First-principles data

PBEsol gives a neutral silver-site vacancy in LaAgF4 (R-3m, #166) (24-atom cell) a mean outward shift of the defect site's first shell of neighbours of 0.280 Å and a largest shift of a host atom of 0.433 Å.